DFT results

PET-MAD-S 1.6 (machine-learned potential) gives CaSc2Pt3 [P4/mmm] a heat of formation of -1.2 eV atom⁻¹.
HSE predicts that Cu2O3 [Fdd2] has a calculated Eg (direct) of 1.677 eV.
GGA-PBEsol gives the (001) surface of Ge2Si5 [C2/m] (17.6 Å film, hydrogen-capped) a calculated Eg (direct) of 0.761 eV.
r2SCAN+SOC predicts that the (010) surface of HfSb2 [Pnnm] (11.2 Å film) has a workfunction of 4.9 eV.
r2SCAN+rVV10 predicts that V4Al3 [I4/mmm] has a density of states within about 0.2 eV of the Fermi energy of 0.538 states/eV per atom.
r2SCAN+rVV10 gives NbW3Co2Ni2Ge4 [Pm] a density of states within about 0.4 eV of the Fermi energy of 0.599 states/eV per atom and an E_mix (ref. NbW3Ni4Ge4 and NbW3Co4Ge4, both Pm) of 11.58 meV per atom.
HISS predicts that the (10-10) surface of AgCuF6 [R-3] (4.5 Å film) has a total magnetic moment per atom of 0.0 μB per atom.
DFT-LDA gives a (100) slab of Ag2GeSSe2 [Cmc21] (t_film = 12.1 Å) (remark: doubtful: it includes the strain energy of another functional's geometry) a surface energy per unit area of 0.3 J/m².
DFT-LDA predicts that the (11-20) surface of Al4NP3 [R3m] (3.7 Å film) (remark: doubtful: it includes the strain energy of another functional's geometry) has a surface energy per unit area of 0.6 J/m².
DFT-LDA predicts that the (11-20) surface of LaAgSeTe [R-3m] (7.1 Å film) has an ionisation energy of 4.7 eV.
GGA-PBEsol predicts that a (001) slab of Zr3CoSi2 [Pnma] (t_film = 10.3 Å) has a density of states within about 0.2 eV of the Fermi energy of 0.840 states/eV per atom.
r2SCAN+rVV10 gives the neutral strontium vacancy (site 2 of 2) in Sr3TiFe2O9 [P-3m1] (45-site supercell) a density of states within about 0.4 eV of the Fermi energy of 0.126 states/eV per atom, a spin polarization around the Fermi energy of 13.28 %, a M_tot per cell of 22 μ_B and a maximum spin magnetic moment on a single atom of 3.724 μ_B.
HSEsol predicts that a (10-11) slab of MgHfO3 [R-3] (t_film = 17.5 Å) has an ionisation energy of 7.4 eV.
PET-OMAD-S (machine-learned potential) predicts that a (100) slab of SrRhZn [P4/nmm] (t_film = 9.0 Å) has a surface energy per unit area of 0.9 J/m².
GGA-PBEsol predicts that the (010) surface of TiIrZn2 [P21/m] (8.5 Å film) has a workfunction of 4.6 eV.
GGA-PBEsol predicts that a (100) slab of CrB-type WB (t_film = 6.3 Å) has a workfunction of 4.9 eV.
SevenNet-0+D3(BJ) (machine-learned potential) gives substitutional antimony on the sulfur site (site 2 of 3) in In2S3 [P1] (sublattice concentration 1/21) (remark: doubtful: this method may have relaxed the cell to another structure than the given one) a substitutional energy of 1.4 eV.
GGA-PBEsol gives a (001) slab of Mg8Rh2Au [C2/m] (t_film = 12.4 Å) a surface energy per unit area of 1.2 J/m².
v2-sregTM gives Ni substituting for Cu in chalcopyrite CuAlSe2 [I-42d] (25% Ni) a M_tot per cell of 1.004 μ_B and a maximum spin magnetic moment on a single atom of 0.846 μ_B.
AM05 gives InGaAl5P7 [R3m] a calculated largest energy gap near the Fermi level of 1.074 eV and a calculated energy separation between the highest filled and lowest empty states of 1.074 eV.
MACE-MPA-0 (machine-learned potential) gives FeN2 [Pnnm] (remark: doubtful: it relaxed to a cell whose proportions differ from the given one's by over 8%) a cell volume per atom of 8 Å³/atom.
HSE predicts that a neutral F interstitial in Cd3HgZn3S7 [R3m] (42-atom cell, from the pure elements) (remark: doubtful: it includes the strain energy of another functional's geometry) has a formation energy of -1.1 eV.
r²SCAN predicts that the neutral aluminum vacancy (14-fold site) in Co2PtNi2Al3 [Cmmm] (32-site supercell) has a density of states within about 0.4 eV of the Fermi energy of 0.872 states/eV per atom.
r²SCAN gives Hf substituting for Sc in Y5Sc4In4 [P-1] (1 in 8) a substitutional energy of 0.5 eV.